Simulation summary

## Na2TiTeO6 (space group R-3, #148)
N12 results
hole mass (harmonic mean over directions): 2.377 m_e

## ordered Ba0.5Sr0.5ZnO2 (space group Amm2, #38)
r2SCAN results
remark: doubtful
hole mass (harmonic mean over directions): 1.351 m_e

## La3SiC2O9F3 (space group Amm2, #38)
PBEsol results
remark: doubtful
hole mass (harmonic mean over directions): 2.712 m_e

## CaCdPH (space group P63mc)
PBEsol results
hole mass (harmonic mean over directions): 0.573 m_e
shear modulus (Hill average): 37.75 GPa
Young's modulus (Hill average): 92.56 GPa
elastic constant C11: 116.0 GPa
elastic constant C12: 36.78 GPa

## Cd4Hg2MgZnTe8 (space group P1)
PBEsol results
hole mass (harmonic mean over directions): 0.113 m_e
energy of mixing from Cd2HgZnTe4 and Cd2HgMgTe4 in the Cm structure: 0.649 meV/atom

## ordered Sr0.5Ca0.5MoO4 (space group I-4, #82)
rVV10+U results
hole mass (harmonic mean over directions): 2.324 m_e

## SrHOBr (space group P63mc, #186)
MS-PBEl results
hole mass (harmonic mean over directions): 1.441 m_e

## Rb2PdBr3I (space group Amm2)
LAK results
remark: doubtful
hole mass (harmonic mean over directions): 2.210 m_e

## K2PbSeTe (space group P21/m)
r2SCAN results
hole mass (harmonic mean over directions): 0.708 m_e

## In2GaP2Sb (space group I-4m2, #119)
r²SCAN+rVV10 results
hole mass (harmonic mean over directions): 0.108 m_e

## BaCaScTaO6 (space group F-43m, #216)
LDA (VWN) results
hole mass (harmonic mean over directions): 1.363 m_e

## ordered PbSe0.25Te0.5S0.25 (space group Cmmm, #65)
TASK results
remark: doubtful
hole mass (harmonic mean over directions): 0.128 m_e

## CdIn2SnAs4 (space group I-42m)
TASK results
hole mass (harmonic mean over directions): 0.083 m_e

## Cs3IrH6 (space group Fm-3m)
r²SCAN+D3(BJ)+SOC results
remark: doubtful
hole mass (harmonic mean over directions): 8.663 m_e

## FrLiZnPo2 (space group I-4m2, #119)
PBEsol results
hole mass (harmonic mean over directions): 0.189 m_e
shear modulus (Hill average): 12.94 GPa
Young's modulus (Hill average): 32.18 GPa
elastic constant C11: 44.73 GPa
elastic constant C12: 8.63 GPa

## ordered Cs1.5KLi0.5Bi (space group R-3m, #166)
rev-vdW-DF2 results
remark: doubtful
hole mass (harmonic mean over directions): 1.349 m_e

## GeSe (space group R-3m), sheet, 3 layers
WC results
hole mass (harmonic mean over directions): 0.258 m_e

## InSc2AlO6 (space group Cm)
mBJ results
remark: doubtful
hole mass (harmonic mean over directions): 4.211 m_e

## Ca8BiSbTe4Br2 (space group C222, #21)
PBEsol results
hole mass (harmonic mean over directions): 0.255 m_e
median energy of the optical transitions: 3.925 eV
energy of mixing from Ca4BiTe2Br and Ca4SbTe2Br in the Cccm structure: 0.045 meV/atom

## ScInS2 (space group R-3m, #166)
PBEsol results
remark: doubtful: the gap is so narrow that the bands may be inverted
hole mass (harmonic mean over directions): 0.248 m_e

## Mn2GeBr6 (space group C2/m), sheet, 2 layers
HSE06 results
hole mass (harmonic mean over directions): 1.090 m_e
largest spin moment on one atom: 4.658 μB

## HfFe4Ge6 (space group I-42m, #121)
r2SCAN results
remark: doubtful
hole mass (harmonic mean over directions): 1.747 m_e

## ordered GaSe0.5S0.5 (space group R3m, #160)
rev-vdW-DF2 results
hole mass (harmonic mean over directions): 0.298 m_e

## Ca2PtO4 (space group Pbam, #55)
HISS+SOC results
remark: doubtful
hole mass (harmonic mean over directions): 1.834 m_e